Q: What does optB88-vdW//rev-vdW-DF2 give for the reaction Ru(CH2CHCHCH2)(PhEt)* + O* → Ru(cyclo[C(CHCH3)CHCHCHCHCH])(CH2CHCHCH2)* + OH* on Ru(0001) precovered with 7.5 O per nm² (1.59 nm² cell, PhEt: ethylbenzene) (remark: the same calculation in rev-vdW-DF2 missed its lab check on clean surfaces' barriers; an adsorbate's ring lies on the surface, and has nearly left its metal; an adsorbed state may be short-lived; the barrier may be far too high, as the path may not begin at the reactant's lowest pose; the barrier may be too low, as DFT didn't follow the whole path)?
A: The Ea relative to separately adsorbed reactants is 1.22 eV.

Task: estimate the r2SCAN+rVV10 result for antipolar orthorhombic (Pbca) HfO2 doped with 6.25 cat.% La, charge-compensated by oxygen vacancies on 1.56% of the O sites (clamped to the polar phase's (001) plane at -3% biaxial strain, in its own lowest orientation, one quasi-random Hf30La2O63 cell).
Answer: volume per cation site 33.09 Å³ and average in-plane stress (positive = tensile, negative = compressive) -4.1 GPa

Q: What does r2SCAN-D4//ωB97X-D3(BJ) give for the entrance-channel complex of the gas-phase MoCl4 + CH3CH2OH → Mo(CH3CH2O)Cl3 + HCl protolysis (triplet) (remark: not checked against measurements)?
A: The 298 K enthalpy referenced to the isolated reactants is -75.0 kJ/mol.

Q: What does DFT (PBEsol) give for Mn_Si at the coincidence-site-lattice interface between Si-terminated NiSi2(111) and O-terminated α-quartz SiO2(0001) (one solute atom per 0.88 nm², matched at 7:4 surface cells, rotated by 19.1°, SiO2 strained by 2.4% and 2.4%) (remark: the same calculation in r2SCAN missed its lab check; an idealized interface, with no sites tried inside the SiO2; the partner has distorted; the conductor would break within itself first; the bare oxygen-rich face may have a lower form)?
A: The Δ(2γ_int) per solute atom in the Rice-Wang model, solute on the NiSi2 fracture surface (negative = embrittling) is -0.73 eV.

Q: What does r2SCAN on r2SCAN+rVV10 geometries give for the reaction Si-O + HCl → Si-Cl + H-O of one molecule with one Si-O bond in Hf2Si2O5N2 (amorphous) (at one 1.58 Å bond picked for a low transition state, with the attacked Si bonded to 4 O, and the leaving O to 1 Si and 1 Hf at an angle of 139° to the bond) (remark: the same calculation in r2SCAN+rVV10 missed its lab check on reaction energies; a learned potential made the glass; other bonds change too; the search is unsure in glasses with a metal; the molecule splits at another bond first; the attacked bond doesn't fully break)?
A: The reaction energy relative to the gas-phase molecule and the pristine glass (negative = exothermic) is 0.85 eV.

Task: estimate the r2SCAN+rVV10 on rev-vdW-DF2 geometries result for an ordered monolayer of the thiol C18H38S (R-SH → RS* + ½ H2, R = octadecyl) on clean β-Mo2N (001) surface (5.54 molecules per nm², 1 per cell) (remark: this kind of calculation missed its lab check; r2SCAN+rVV10's magnetism here may be an artefact; such changes were mostly too negative).
Answer: coating-induced work function change -0.60 eV

Task: estimate the DFT (PBEsol) result for the band of the twist of SiH2 bonded to N and O (one mode per cell) at the reacting site after the step O-SiMe3* + SiH2(NEt2)2 → O-SiH2(NEt2)* + SiMe3(NEt2) (earlier: SiMe3(NMe2) binds at O-H and loses NMe2 as HNMe2) on α-cristobalite SiO2(101) surface with 4.9 single silanol groups per nm² (1.6 nm² cell) (remark: such values missed their lab check in r2SCAN+rVV10; the product may have lower forms).
Answer: band position (harmonic approximation) 726 cm-1

Task: estimate the r2SCAN+rVV10 result for a shorted capacitor of wurtzite AlN (0001) between WSi2(110) electrodes (8 cation planes thick, tetragonal WSi2 strained to fit the film, abrupt single-domain model, polarized from bottom to top, with one N moved from the film's outermost layer into the electrode at the bottom interface, one per 75 Å², neutral cell, planes counted from the interface that the polarization points away from) (remark: not checked against measurements; an electrode reconstructed).
Answer: change in band position relative to the Fermi level in cation plane 1 on introducing the defect -0.19 eV, change in band position relative to the Fermi level in cation plane 2 on introducing the defect -0.09 eV, change in band position relative to the Fermi level in cation plane 3 on introducing the defect -0.07 eV, change in band position relative to the Fermi level in cation plane 4 on introducing the defect -0.06 eV, change in band position relative to the Fermi level in cation plane 5 on introducing the defect -0.05 eV and change in band position relative to the Fermi level in cation plane 6 on introducing the defect -0.05 eV

Q: What does HSE06 hybrid DFT give for In_Hf point defect close to the interface of amorphous HfO2 on amorphous InGaZnO4 (0.4 Å into the amorphous HfO2 from interface 1, at a site bonded to 6 O) (remark: one site in one model; a metastable level; not converged with the cell's size; this method missed its lab check)?
A: The thermodynamic charge-state transition energy (0/-1) measured from the valence band top of amorphous InGaZnO4 is 1.15 eV, the CTL (0/-1) depth below the a-InGaZnO4 CBM is 1.48 eV, the thermodynamic charge-state transition energy (0/-1) measured from the valence band top of amorphous HfO2 is 0.87 eV and the CTL (0/-1) depth below the a-HfO2 CBM is 4.68 eV.

Q: What does HSE06-D3//r2SCAN+rVV10 give for N2H4 on Si(110) terminated by one H atom per surface Si atom (coverage 0.80 per nm², intact) (remark: not checked against measurements)?
A: The E_slab+ads − E_slab − E_ads,free is -0.25 eV.

Task: estimate the r2SCAN-D4//rev-vdW-DF2 result for the sublimation La2(C5H4Me)4(OiPr)2(s) → La2(C5H4Me)4(OiPr)2(g) (molecular crystal, space group P21/c, 2 formula units per primitive cell, hypothetical packing copied from the Y analogue) (remark: the same calculation in rev-vdW-DF2 missed its lab check on differences between like compounds).
Answer: sublimation energy at 0 K without ZPE 152.1 kJ/mol, estimated sublimation enthalpy ΔH_sub at 298 K (static ΔE_sub − 2RT) 147.2 kJ/mol and D4 contribution to ΔE_sub (static) 95.7 kJ/mol

Task: estimate the HSE06 hybrid DFT result for the Ti-Na pair (Ti_Mg–Na_Mg) in MgO (charge -1, spin 1, about C2v symmetry, nucleus: Ti with 6 O at 2.13 to 2.20 Å, part of the defect and with the most spin) (remark: transition-metal guests' couplings missed their lab check; much of the isotropic part may be the PAW potential's error; the orbital term is left out, and may be large).
Answer: ⁴⁷Ti isotropic hyperfine coupling constant 39.3 MHz

Q: What does r2SCAN+rVV10 give for a short-circuited Cr(001)/PbZr0.5Ti0.5O3(001)/Cr(001) capacitor with a tetragonal P4mm film (16 cation planes thick, ending in (Zr,Ti)O2 below and PbO above, ordered alloy, bcc Cr strained to fit the film, abrupt single-domain model, polarized away from the top interface, at the interface that the polarization points toward) (remark: not checked against measurements)?
A: The Zr(film)–Cr(electrode) contacts per unit interface area is 15.7 per nm², the min. contact length (film Zr to electrode Cr) is 2.74 Å and the mean separation of film Zr and electrode Cr atoms in contact across the interface is 2.81 Å.

Q: What does LAK on r2SCAN geometries give for a Zn atom (bonded to 4 O; 4.00 Å from the defect) at an O vacancy holding one H (charge +1; as H on metal; the missing O was bonded to 4 In; nearest metals In at 2.1 Å, In at 2.2 Å, In at 2.4 Å, In at 2.8 Å and Zn at 3.7 Å) in amorphous In-Zn-O with In:Zn = 2:1 (remark: such values missed their lab check; a learned potential made the glass; the structure isn't a minimum in HSE06)?
A: The ⁶⁷Zn quadrupolar coupling constant C_Q is 21.6 MHz.

Task: estimate the HSE06 on r2SCAN geometries result for an H atom (neighbours Ga at 1.67 Å (which has 4 O), Ga at 1.90 Å (4 O); nearest O at 2.28 and 2.36 Å) at an O vacancy holding two H (charge 0; as two H on metals; the missing O was bonded to 3 Ga; nearest metals Ga at 2.0 Å, Ga at 2.1 Å, Ga at 2.5 Å, Ga at 3.4 Å and In at 3.5 Å) in amorphous In-Ga-O with In:Ga = 1:5 (remark: such values missed their lab check, which had only other elements; a learned potential made the glass).
Answer: quadrupolar coupling C_Q(²H) 0.049 MHz and asymmetry parameter η of the electric field gradient tensor 0.60

Task: estimate the DFT-LDA result for a CuSbP2S6 monolayer with the CuInP2S6 prototype structure (in a form with no polar shift, on its own relaxed lattice) (remark: not checked against measurements).
Answer: total-energy difference E_tot − E_tot(polar) 178.98 meV per 10-atom cell

Task: estimate the LAK on r2SCAN geometries result for an O atom (bonded to 3 Ga; 2.72 Å from the defect) at an O vacancy holding two H (charge 0; as two H on metals; the missing O was bonded to 3 Ga; nearest metals Ga at 1.8 Å, Ga at 1.9 Å, Ga at 2.0 Å, Ga at 2.8 Å and Ga at 3.2 Å) in amorphous Ga2O3 (remark: such values missed their lab check; a learned potential made the glass).
Answer: NQCC C_Q for ¹⁷O 3.01 MHz

Q: What does PBEsol on rescaled r2SCAN geometries give for a self-supporting film (orientation (0001), thickness 0.46 nm) of Ti in No. 194 (2 atomic layers, 300 K, current along [1-100]) (remark: not checked against measurements)?
A: The Sharvin conductance per unit width with EF shifted by -0.2 eV is 5.66 G₀/nm, the Sharvin conductance per unit width with EF shifted by -0.1 eV is 7.03 G₀/nm, the Sharvin conductance per unit width with EF shifted by +0.1 eV is 7.42 G₀/nm and the Sharvin conductance per unit width with EF shifted by +0.2 eV is 6.58 G₀/nm.

Task: estimate the r2SCAN-D4//ωB97X-D3(BJ) result for the gas-phase silylation Cu(dmap)2 + SiH2Cl2 → Cu(SiHCl2)(dmap) + Hdmap (Hdmap: 1-dimethylamino-2-propanol, dmap: 1-dimethylamino-2-propoxide) (remark: not checked against measurements).
Answer: enthalpy change of the reaction at 298 K 84.4 kJ/mol

Task: estimate the HISS result for interstitial H near the Al2O3/In0.5Ga0.5As(110) interface (0.3 Å into the amorphous Al2O3 from interface 2, the lower (110) face of In0.5Ga0.5As against Al2O3, bonded to 1 As at charge +1, bonded to 1 As at charge -1, Fermi level at the VBM of In0.5Ga0.5As, against H2 molecules) (remark: one site in one model; includes a wider rearrangement of the stack; not checked against measurements).
Answer: E_form(q = -1) 1.39 eV

Task: estimate the HSE06 hybrid DFT result for N-for-O substitution with extra H near the interface of a-SiO2 capping a-InGaZnO4 (model 2) (3.5 Å into the amorphous InGaZnO4 from interface 2) (remark: one site in one model; the passivant doesn't stay bonded at the defect; its depth differs with its charge; this method missed its lab check).
Answer: isotropic hyperfine coupling constant A_iso of the 14N nucleus with the most spin density, charge state +3 33.6 MHz

Q: What does r2SCAN meta-GGA give for a Ga atom (bonded to 4 O; 2.69 Å from the defect) at an O vacancy with one H 3.0 Å away (charge -1; as H on metal; the missing O was bonded to 1 In, 1 Ga and 1 Zn; the metals nearest to the vacant site are Zn at 1.6 Å, In at 2.0 Å, Ga at 2.5 Å, Zn at 3.1 Å and Zn at 3.5 Å) in a-InGaZnO4 (cooling rate 270 K/ps) (remark: such values missed their lab check; a learned potential made the glass; it may ionize in a larger cell; metals trap two of the electrons, and in HSE06 such forms are almost never as stable as charge +1; includes a lasting rearrangement of the glass)?
A: The ⁷¹Ga QCC (C_Q) is -15.8 MHz and the asymmetry parameter η of the electric field gradient tensor is 0.83.

Task: estimate the HSE06 ΔSCF on r2SCAN+rVV10 geometries result for an I atom (bonded to Hf, and to Ti of the surface; one of 3 alike) of intact adsorbed HfI4 on bare anatase-phase TiO2 (101) substrate (coverage 0.86 per nm²) (remark: its lab check passed, but had no case like this).
Answer: I 3d5/2 core-level binding energy (CLBE, from the surface's pre-adsorption vacuum level, aligned to one measured peak) 624.44 eV

Task: estimate the rev-vdW-DF2 result for the reaction Ni(CO)2* → Ni(CO)* + CO* on Al-terminated Ni2Al3(10-11) (remark: this method missed its lab check).
Answer: barrier height from the adsorbed reactant to the transition state 0.85 eV

Task: estimate the r2SCAN on r2SCAN+rVV10 geometries result for the reaction Si-C + H2S → Si-SH + H-C of one molecule with one Si-C bond in hydrogen-free silicon oxycarbide glass with 9 atomic percent carbon (simulated as Si42C10O64) (at one 1.94 Å bond picked for a low transition state, with the attacked Si bonded to 3 O and 1 C, and the leaving C to 4 Si at angles of 106°, 110° and 114° to the bond) (remark: not checked against measurements; the glass is a bond-switching model).
Answer: relative energy ΔE of the reactant complex (free gas + empty glass = 0) -0.19 eV

Q: What does detailed balance with unit sticking on r2SCAN+rVV10//rev-vdW-DF2 give for C2H2 on Al-terminated NiAl(100) (remark: the same calculation in rev-vdW-DF2 missed its lab check on binding energies)?
A: The log10 of the rate constant for desorption in s⁻¹ at 200 °C is -16.8, the log10 of the rate constant for desorption in s⁻¹ at 300 °C is -10.9 and the log10 of the rate constant for desorption in s⁻¹ at 400 °C is -6.8.

Q: What does r2SCAN+rVV10//rev-vdW-DF2 give for the dissociation of adsorbed SiH2I2 into adsorbed SiHI2 and H on the Ta-covered, Si-terminated TaSi2(10-12) surface (17.7 Ta nm⁻²) (1.53 nm² cell) (remark: the same calculation in rev-vdW-DF2 missed its lab check on clean surfaces' barriers; the layer has a lower arrangement that the search missed; the surface itself rearranges; only an estimate, as no saddle converged; a reactant or product has no intact minimum; the clean surface's value is doubtful; it binds differently on the clean surface)?
A: The transition-state destabilisation relative to the clean surface, both energies referenced to the gas (positive = less stable) is 0.07 eV.

Q: What does RPBE at r2SCAN's lattice give for the O-Na pair (O_F–Na_Ca) in CaF2 in No. 225 (charge +2, Cs symmetry) (remark: the structure may be metastable in r2SCAN; the structure changed as it relaxed)?
A: The shortest O–F bond length at the defect (72-site supercell, single k-point) is 1.438 Å and the mean Na–F distance over 4 neighbors of the defect Na atom in a 72-site cell with one k-point is 2.145 Å.

Task: estimate the r2SCAN molecular dynamics result for the recoil ejection of WCl from the surface of initially bare W(110), then modified (added Cl: 7.1 per nm²) (kick along the outward normal to the group WCl as a whole with ligands that it shared with its neighbours, which has 10 W-W, 1 W-Cl and 2 Cl-W bonds to the surface and whose W lies 1.93 Å below the highest atom, 0.85 nm² cell at 0 K, one trajectory after a recoil of 12.68 eV).
Answer: F_restoring on WCl at t = 176.33 fs 1.50 eV/Å, F_restoring on WCl at t = 241.58 fs 0.72 eV/Å and F_restoring on WCl at t = 330.89 fs 0.22 eV/Å

Q: What does HSE06 on r2SCAN geometries give for GaSb in No. 216 (in compression along [111], other stresses relaxed) (remark: not checked against measurements; in r2SCAN an instability sets in before the peak)?
A: The ideal compressive strength (estimated at the r2SCAN peak strain) is 16.5 GPa.

Task: estimate the r2SCAN meta-GGA result for an O atom (bonded to 4 In; 3.61 Å from the defect) at interstitial H (charge +1; as a hydroxyl; nearest metals Ga at 2.4 Å, Ga at 2.4 Å, Ga at 2.4 Å, In at 2.8 Å and In at 2.9 Å) in amorphous In-Ga-O with In:Ga = 2:1 (remark: not checked against measurements; a learned potential made the glass; without the cell's charged background, about 0.2 eV higher per unit of positive charge; with the core hole its sign may differ).
Answer: initial-state oxygen 1s core-electron binding energy minus its mean value in the film without defects 0.23 eV and initial-state contribution to the O 1s binding energy shift, referenced to the same atom with no defect present 0.22 eV

Q: What does r2SCAN on HSE06 geometries give for F on O's site next to a vacancy of O in ZrSiO4 in I41/amd (charge 0, spin 1/2, about Cs symmetry, nucleus: Zr with 7 O at 2.08 to 2.29 Å and 1 F at 2.09 Å, 4.37 Å from the atom with the most spin) (remark: this charge is never the stable one)?
A: The atomic spin population (Voronoi partitioning) is 0.007 electrons.